First-principles data

- LuKO2 (No. 166): r²SCAN total magnetic moment per atom 0.00 μ_B/atom
- AuNi3N (No. 63): r²SCAN V/N 11.5 Å^3/atom